compound, symmetry, functional, formation enthalpy [eV per atom], measured
Na3Y(BO3)2, P21/c, DFT-r2SCAN, -2.67, -
Tl₃BaInI₆, I4mm, r2SCAN+rVV10, -1.02, -
Mg₂CdF₆, P3̄1m, DFT-r2SCAN, -3.36, -
Sc₂ReC₂, C2/m, r2SCAN+rVV10, -0.56, -
orthorhombic perovskite BaHfS₃, -, DFT-r2SCAN, -2.14, -
Fe₂CoAl, F4̄3m, DFT-r2SCAN, -0.22, -
CaPbTi₂O₆, Pmc2₁, DFT-r2SCAN, -2.97, -
DyRh₂Sn, I4/mmm, DFT-r2SCAN, -0.85, -
AgInGeSe4, I-4, r2SCAN+rVV10, -0.43, -
K₃CuAg₂As₂, C2/m, DFT-r2SCAN, -0.43, -
Li₅CuI₃Br₃, Cm, r2SCAN+D4, -1.31, -
LaAuBi₂, P4/nmm, r2SCAN+rVV10, -0.73, -
Rb₄ThO₄, C2/m, DFT-r2SCAN, -2.17, -
grumiplucite (Bi₂HgS₄), -, r2SCAN+rVV10, -0.40, -
TaRu2B2, P31, DFT-r2SCAN, -0.52, -
Cs2SrHfO4, C2221, DFT-r2SCAN, -2.70, -
K₂PdBrF₃, Amm2, DFT-r2SCAN, -2.12, -
Rb₂AgBi, Cmcm, r2SCAN+rVV10, -0.39, -
CsPdH₄, Cmcm, r2SCAN+rVV10, -0.15, -
Pb₆Sn(CO₃)₇, R3, DFT-r2SCAN, -1.46, -
La₂NCl, R3̄m, r2SCAN+rVV10, -1.93, -
GaAlO₃, R3m, DFT-r2SCAN, -2.65, -
Ca₂Rh₃Ga, R3̄m, DFT-PBEsol, -0.57, -
H2O, Ibam, r2SCAN+rVV10, -0.98, "H2O (ice I (hexagonal), P63/mmc): formation enthalpy = -292.72 kJ/mol, or -1.0113 eV/atom (273 K)"